Calculated properties

Formula	Space group	System	Functional	Remark	Result
Ru2CoAl3	P4/nmm	neutral Ru-on-Al antisite (8-fold site), 24-atom cell	HSE06 hybrid DFT	-	density of states within about 0.4 eV of the Fermi level 0.378 states/eV per atom; spin polarisation near the Fermi level -5.27 %; largest spin moment on one atom 1.454 μB
SnMg2SiAs4	I-4, No. 82	-	MS2	-	electron effective mass 0.14 electron masses
Sc4Y4As4Bi3Sb	R3m, No. 160	-	PET-OMat-S (machine-learned potential)	-	elastic Debye temperature 262.1 K
Ti3SiO8	Pm, No. 6	neutral native Si interstitial, 24-site supercell	r2SCAN meta-GGA	-	largest shift of a host atom 0.656 Å
chalcopyrite ZnGeAs2	-	Ni atom occupying a Ge lattice site, site fraction 1/8	r2SCAN+rVV10	doubtful	substitution energy 1.2 eV
intermetallic WRu4Al3 (1 0 0) surface	I4/mmm, No. 139	thickness t = 10.6 Å	HISS	-	density of states within about 0.2 eV of the Fermi level 0.263 states/eV per atom
intermetallic MgSc2Hf (1 1 0) surface	P4/mmm, No. 123	thickness t = 9.0 Å	WC	doubtful: it includes the strain energy of another functional's geometry	surface energy 1.4 J/m²
intermetallic LaAg4Zn8	C2/m, No. 12	neutral native Zn interstitial, 26-atom supercell, referenced to the pure elements	PET-MAD-S 1.6 (machine-learned potential)	-	formation energy -0.5 eV